First-principles data

## hydroxylated (-111) surface of monoclinic HfO<sub>2</sub> with 2.3 terminal and 2.3 bridging OH groups per nm², surface O atom (bonded to 3 Hf, and to Hf of the adsorbate; 1.1 Å below the adsorbate-free surface's top heavy atom) beside intact adsorbed Hf(NEtMe)4, adsorbed at a surface density of 0.76 × 10¹⁴ per cm²
r2SCAN+rVV10 results
O-Hf bond length (min): 2.18 Å
O-Hf bond length (max): 2.32 Å
interatomic distance of the O-Hf bond (substrate to adsorbate): 2.28 Å